Computed values

Calculations on MgCd2P2 (space group P-3m1, trigonal) (carriers: electrons) with PBEsol, with HSE06's band energies yield an acoustic phonons' share of the electrons' resistance of 0.0 % and an electrons' density-of-states mass on HSE06's bands of 0.78 mₑ.